Computed values

| Formula | System | Functional | Closest H···H contact between the adsorbed molecule and the surface [Å] | Bader net charge of the adsorbate [e] |
|---|---|---|---|---|
| bare W(110) | H2 adsorbed on a full inhibitor layer of butyl(dimethylamino)dimethylsilane (bound by SiMe2(nBu)(NMe2) → SiC8H20N* + ½ H2; 2.0 per nm²), 1.48 nm² cell | r2SCAN+rVV10 | 2.68 | 0.00 |